Calculated properties

La6YAg2 (space group C2/m) was studied in r2SCAN, where its d ln M/d ln V equals 2.46 and its bulk modulus equals 33.6 GPa.

Within r2SCAN, Co2Ni8Pt (space group C2/m) is found to have a d ln M/d ln V of 0.59 and a bulk modulus of 224 GPa.

NbV4Ir5 (space group P4/mmm) was studied in r2SCAN, where its d ln M/d ln V equals 6.52 and its bulk modulus equals 269 GPa.

Within r2SCAN, FeNi2Pd9 (space group P4/mmm) is found to have a d ln M/d ln V of 0.18 and a bulk modulus of 186 GPa.

Within r²SCAN+U, CoMn3(PO4)4 (space group Pm) is found to have a d ln M/d ln V of 0.17 and a bulk modulus of 55.5 GPa.

CoPtSi (space group F-43m) was studied in r2SCAN, where its d ln M/d ln V equals 6.31 and its bulk modulus equals 169 GPa.

Sr3LaMg4 (space group P4/mmm) was studied in r2SCAN, where its d ln M/d ln V equals 1.38 and its bulk modulus equals 22.8 GPa.

TaFeCoGa (space group F-43m) was studied in r2SCAN, where its d ln M/d ln V equals 2.24 and its bulk modulus equals 194 GPa.

Fe2Co2Al7 (space group C2/m) was studied in r2SCAN, where its d ln M/d ln V equals 1.23 and its bulk modulus equals 135 GPa.

Sc6FeCu5 (space group Immm) was studied in r2SCAN, where its d ln M/d ln V equals 2.71 and its bulk modulus equals 92.5 GPa.

Ti2CuGa (space group P4/mmm) was studied in r2SCAN, where its d ln M/d ln V equals 0.59 and its bulk modulus equals 129 GPa.

Within r2SCAN, CoIn6Sn2 (space group P-62m) is found to have a d ln M/d ln V of 12.1 and a bulk modulus of 50.4 GPa.

Within r²SCAN+U, Cu3Ni2RhO6 (space group C2/m) is found to have a d ln M/d ln V of 0.78 and a bulk modulus of 138 GPa.

Ba2CaRuO6 (space group Fm-3m) was studied in r2SCAN, where its d ln M/d ln V equals 0.06 and its bulk modulus equals 122 GPa.

Co5Ni3 (space group I-4m2) was studied in r2SCAN, where its d ln M/d ln V equals 0.43 and its bulk modulus equals 223 GPa.

Sc3Mn8Al (space group P1) was studied in r2SCAN, where its d ln M/d ln V equals 1.03 and its bulk modulus equals 60.8 GPa.

Within r2SCAN, PrCdTl (space group P6_3/mmc) (remark: 4f moments left out) is found to have a d ln M/d ln V of -2.70 and a bulk modulus of 55.3 GPa.

BaVSeS2 (space group Amm2) was studied in r2SCAN, where its d ln M/d ln V equals 0.34 and its bulk modulus equals 47.7 GPa.

Within r2SCAN, FeNi3 (space group Cmmm) is found to have a d ln M/d ln V of 0.54 and a bulk modulus of 206 GPa.

NiCu (space group C2/m) was studied in r2SCAN, where its d ln M/d ln V equals 2.10 and its bulk modulus equals 190 GPa.

V2CrCoIr2Al2 (space group P-4m2) was studied in r2SCAN, where its d ln M/d ln V equals 2.58 and its bulk modulus equals 210 GPa.

Within r2SCAN, Cr8Mn (space group I4/mmm) is found to have a d ln M/d ln V of 1.72 and a bulk modulus of 81.5 GPa.

Within r2SCAN, Sc3VO (space group P4/mmm) is found to have a d ln M/d ln V of 0.33 and a bulk modulus of 94.3 GPa.

V3Mn4Ga (space group Pmmm) was studied in r2SCAN, where its d ln M/d ln V equals 1.35 and its bulk modulus equals 93.6 GPa.

Within r²SCAN+rVV10, Ba8Au3Zn (space group R-3m) is found to have a d ln M/d ln V of -2.48 and a bulk modulus of 11.2 GPa.

ZrTiSb (space group I4/mmm) was studied in r2SCAN, where its d ln M/d ln V equals 3.53 and its bulk modulus equals 118 GPa.

SrRu3O9 (space group P2_1/m) was studied in r2SCAN, where its d ln M/d ln V equals 0.29 and its bulk modulus equals 127 GPa.

FePt5Bi (space group P4/mmm) was studied in r2SCAN, where its d ln M/d ln V equals 0.52 and its bulk modulus equals 171 GPa.

Mn2Zn6Ge (space group C2/m) was studied in r2SCAN, where its d ln M/d ln V equals 0.75 and its bulk modulus equals 86.5 GPa.

Within r²SCAN+U, GaV2O4 (space group I4_1/amd) is found to have a d ln M/d ln V of 0.25 and a bulk modulus of 208 GPa.

Co7Ni5 (space group Pmm2) was studied in r2SCAN, where its d ln M/d ln V equals 0.54 and its bulk modulus equals 217 GPa.

NbFeNiRh (space group Pmmm) was studied in r2SCAN, where its d ln M/d ln V equals 1.28 and its bulk modulus equals 214 GPa.